Calculated properties

When the reaction Ga(CH3)3(g) → Ga(CH3)2* + CH3* (dissociative adsorption) at two atoms of one trimer (bare As and bare As) on GaAs (111)B (clean, 2x2 reconstruction) (1.66 nm² cell) is calculated with ωB97M-V//r2SCAN+rVV10 (remark: not checked against measurements; other bonds change too), the reaction energy (from the separated reactants to the product) is 0.19 eV.
We ran r2SCAN+rVV10 on the band of the Hf-Cl stretch of Cl bonded to Hf (mixed with the torsion of OH bonded to Si; one mode per cell) at the reacting site after the step O-H* + HfCl4 → O-HfCl3* + HCl on amorphous SiO₂ with a surface OH density of 4.1 nm⁻² (1.5 nm² cell) (remark: not checked against measurements; one small patch, and a learned potential made the glass; the product may have lower forms) and found that its infrared intensity (per cell, field normal to the surface) is 7.5 km/mol.
We ran HSE06 on r2SCAN+rVV10 geometries on tetragonal (P42/nmc) ZrO2 with Nb on 3.12% of the cation sites and N on 1.56% of the anion sites (stress-free, one quasi-random Zr31NbO63N cell) (remark: not checked against measurements) and found that its calculated band gap (counting any defect levels) is 4.84 eV.
When a stack of h-BN on monolayer WSe2 (interface 2) is calculated with r2SCAN+rVV10 (remark: the same calculation in HSE06 missed its lab check), the valence band offset (VBM of monolayer WSe2 less that of h-BN) is 1.11 eV and the conduction band offset (CBM of h-BN less that of monolayer WSe2) is 2.22 eV.
When the aqueous-phase complex formation equilibrium [In(H₂O)₆]³⁺ + H₂NSO₃⁻ ⇄ [In(H₂NSO₃)(H₂O)₅]²⁺ + H₂O (ligand, in any protonation state: sulfamate) is calculated with r2SCAN-D4/SMD//B3LYP-D4 with 12 explicit outer waters (remark: the same calculation in ωB97M-V/SMD missed its lab check; the method's mean absolute error on like measurements is 1.9 log units), the log10 of the binding constant at 25 °C is -0.5.
When Zr(NEtMe)4 adsorbed on hydroxylated hexagonal La2O3(0001), with 10.0 OH per nm² (coverage 0.83 per nm², intact) is calculated with RPBE-D3//r2SCAN+rVV10 (remark: not checked against measurements; one of several forms of this termination; the surface is metastable, as it has a lower form; a bond of the surface opens), the adsorption energy (negative if bound) is -1.76 eV.
When atomic F_ads on the (0001) face of Ru (P6₃/mmc, hexagonal) (unreconstructed, with the A step (close-packed, with a square microfacet), on the vicinal (01-19) surface with terraces 10.5 Å wide on average, between A and B steps in turn, one F per 8.1 Å of step, with F at the step, bonded to 2 Ru of the step's edge) is calculated with PBEsol (remark: converged only to about 0.04 eV), the change in the work function from the clean surface's is 0.17 eV.
When a-InGaZnO (In:Ga:Zn = 3:2:1) with one O atom replaced by Cl (at an O site originally bonded to Ga at 1.84 Å, In at 2.08 Å, In at 2.11 Å) is calculated with HISS (remark: a learned potential made the glass; not checked against measurements; one site in one model; the ion has left its site, so it's more like an interstitial near a neutral vacancy), the transition level below conduction band (+1/-1) is -0.94 eV.
We ran r²SCAN on an O vacancy near the interface of Hf0.5Zr0.5O2/SiO2 on Si(001) (0.1 Å into the amorphous Hf0.5Zr0.5O2 from interface 3, the second interface of SiO2 with Hf0.5Zr0.5O2, at a site bonded to 1 Si + 1 Zr) (remark: one site in one model; a lower structure may be missing; the same calculation in HSE06 missed its lab check) and found that its effective correlation energy U (charge +1) is -1.58 eV.
We ran CCSD(T)//ωB97X-D3(BJ) on the reaction WOBr₂(g) → WOBr(g) + Br(g) (remark: not checked against measurements; some of this molecule's thresholds have a large triples correction; a ground state's spin is unsure) and found that its bond dissociation energy at 0 K is 3.97 eV.
When the gas-phase reaction cyclo[C(CH2CH3)(SiCl3)CHCHCHCH] → EtCp + SiCl3 is calculated with rev-vdW-DF2//PBE0-D3(BJ) (remark: not checked against measurements), the reaction enthalpy at 298 K is 269.8 kJ/mol.
We ran r2SCAN ΔSCF on r2SCAN+rVV10 geometries on a surface Ir atom (bonded to 9 Ir, and to C of the adsorbate; 0.2 Å above the adsorbate-free surface's top heavy atom; one of 2 alike) beside intact adsorbed W(CO)6 on bare Ir(111) surface (coverage 0.98 per nm²) (remark: its lab check passed, but had no case like this; at best metastable, as a reacted form is lower) and found that its core-level Ir 4f7/2 binding energy (from the Fermi level, calibrated to one measured line) is 60.66 eV, its core-level Ir 4f7/2 binding-energy shift (relative to the substrate's own line) is -0.15 eV, its initial-state part of the Ir 4f7/2 shift (relative to the substrate's own line) is -0.34 eV and its final-state (screening) part of the Ir 4f7/2 shift (relative to the substrate's own line) is 0.19 eV.
We ran r²SCAN on a Zr_Zn center in B4 OZn (in its lowest form at each charge) (remark: not checked against measurements) and found that its relaxation volume (charge +2, Fermi level at the valence band top) is 13.2 Å³, its relaxation volume (charge +2, Fermi level at the conduction band bottom) is 16.5 Å³, its slope of the formation energy with tensile biaxial strain in the (001) plane (charge +2, Fermi level at the valence band top) is -192 meV/% and its slope of the formation energy with tensile strain under uniaxial stress along [100] (charge +2, Fermi level at the valence band top) is -50 meV/%.
We ran ωB97X-D3(BJ) on the transition state of the gas-phase ligand exchange Rh(cod)Cp + AlH3 → RhH(cod) + AlH2Cp (singlet path, step 1 of 2; cod: 1,5-cyclooctadiene) and found that its Rh-C distance (bond that the reaction breaks) is 2.19 Å, its Rh-C Mayer bond order (bond that the reaction breaks) is 1.50, its Al-H distance (bond that the reaction breaks) is 1.60 Å, its Al-H Mayer bond order (bond that the reaction breaks) is 0.77, its Rh-H distance (bond that the reaction forms) is 2.30 Å and its Rh-H Mayer bond order (bond that the reaction forms) is 0.17.
When c-[CH(CH₂CH₃)CH₂CH₂CH₂CH₂] adsorbed on RuAl(100) with Al termination is calculated with optB88-vdW//rev-vdW-DF2 (remark: the same calculation in rev-vdW-DF2 missed its lab check on binding energies), the harmonic free energy of adsorption at 10 Pa (200 °C) is 0.56 eV, the harmonic free energy of adsorption at 10 Pa (300 °C) is 0.81 eV and the harmonic free energy of adsorption at 10 Pa (400 °C) is 1.06 eV.
We ran binary-encounter-Bethe (BEB) theory on Hartree-Fock orbitals with an ωB97M-V threshold on gaseous Sb(OMe)3 (name: trimethoxoantimony) (remark: not checked against measurements) and found that its total electron-impact ionization cross section at 10 eV is 0.0243 Å², its total electron-impact ionization cross section at 12 eV is 0.322 Å², its total electron-impact ionization cross section at 15 eV is 1.61 Å², its total electron-impact ionization cross section at 20 eV is 4.67 Å², its total electron-impact ionization cross section at 30 eV is 9.94 Å² and its total electron-impact ionization cross section at 50 eV is 14.7 Å².